Simulation summary

## SnPt2Te6 (P-3m1)
rev-vdW-DF2 results
a: 4.114 Å
cell length c: 16.53 Å
theoretical density: 8.736 g/cm³
mean distance to the closest neighbouring atom: 2.824 Å

## Sn2SiGe3 (Cm), +1.5% uniaxial strain along [010]
r²SCAN results
a: 15.61 Å
length of lattice vector b: 4.232 Å
cell length c: 9.944 Å
theoretical density: 5.090 g/cm³
mean distance to the closest neighbouring atom: 2.507 Å
shortest Ge–neighbor distance in the first coordination shell: 2.387 Å